Calculated properties

crystal, space group, functional, rigid-layer exfoliation energy [meV Å⁻²], interlayer spacing in the crystal [Å], closest atomic contact between neighboring layers [Å]
LiBrO3, #4, r2SCAN+rVV10, 21.5, 5.45, 3.00
In(SH)Se, Cmc21, r2SCAN+rVV10, 20.5, 7.19, 2.40
CrV2Te6, #12, r2SCAN+rVV10, 28.4, 6.31, 3.70
C10H10Cd2N4O10, P21/c, r2SCAN+rVV10, 67.5, 6.89, 1.79
C7H7N2NdO8, #2, r2SCAN+rVV10, 43.3, 6.17, 1.72
InSb2Se4Br, #12, r2SCAN+rVV10, 32.5, 5.99, 3.44
C16H14O6Zn, #4, r2SCAN+rVV10, 27.3, 5.32, 1.66
KAs2F7, #14, r2SCAN+rVV10, 30.1, 9.95, 2.62
C18H26K2N2O4S4, #2, r2SCAN+rVV10, 25.6, 6.05, 1.77
Ag2TcCl6, #148, r2SCAN+rVV10, 32.2, 5.56, 3.13
C2H2BrN3Zn, #14, r2SCAN+rVV10, 28.9, 5.64, 2.63